Computed values

LiBiP2O7 (P21) was studied in r2SCAN, where its energy above hull (E_hull) equals 24 meV atom⁻¹, its E_coh equals 5.01 eV atom⁻¹, its calculated density equals 4.43 g/cm^3 and its energy of formation including the spin-orbit interaction equals -2.183 eV atom⁻¹.
Sm5Si3C (P6_3/mcm, hexagonal) was studied in r2SCAN, where its Im ε_inter at ħω = 0.5 eV equals 28, its Im ε_inter at ħω = 0.75 eV equals 26, its Im ε_inter at ħω = 1 eV equals 30, its Im ε_inter at ħω = 1.25 eV equals 17, its Im ε_inter at ħω = 1.5 eV equals 16 and its Im ε_inter at ħω = 2 eV equals 16.
monoclinic CeTaO4 (P21/c) was studied in r2SCAN+U, where its mean Bader charge on cerium atoms equals 2.21 e, its mean Bader charge on tantalum atoms equals 3.03 e and its mean Bader charge on oxygen atoms equals -1.31 e.
Within r2SCAN, Sr2PtZn (P21/m) is found to have a plasma frequency of 3.76 eV, a Fermi-surface rms average of vF of 5.22 ×10⁵ m/s, a resistivity–mean free path product (ρλ) of 19.7 ×10⁻¹⁶ Ω m², a minimum plasma energy ħω_p of 2.79 eV, a highest plasma frequency ωp in any direction of 4.60 eV and a product of resistivity and electron mean free path along the most favourable axis of 13.9 ×10⁻¹⁶ Ω m².
Within HSE06, K2CeEr2S6 (C2/m) (remark: 4f levels left out) is found to have a computed minimum direct energy gap of 2.59 eV.
Within HSE06, C14H10 (P21) is found to have a computed minimum direct energy gap of 3.57 eV and a computed band gap with SOC of 3.57 eV.
Sr2NiAsN (P4/mmm, tetragonal) was studied in r2SCAN, where its bare conduction-electron plasma energy Ep equals 4.29 eV, its lowest principal unscreened plasma frequency equals 1.16 eV, its position of the lowest plasmon resonance equals 3.24 eV, its interband transition threshold equals 0.46 eV, its extent of the optically clear region above the plasmon energy equals 0.00 eV and its opaque-surface solar absorptance α_sol equals 55 %.
Within r2SCAN, Mg3Pd4Sn2 (P-3m1, trigonal) is found to have a number of 4d electrons per palladium atom in filled states of 9.5, a normalized first moment of the occupied Pd 4d projected density of states about EF of -3.33 eV, a number of 5s electrons per tin atom in filled states of 1.5, a normalized first moment of the occupied Sn 5s projected density of states about EF of -7.99 eV, a number of 5p electrons per tin atom in filled states of 3.3 and a normalized first moment of the occupied Sn 5p projected density of states about EF of -3.59 eV.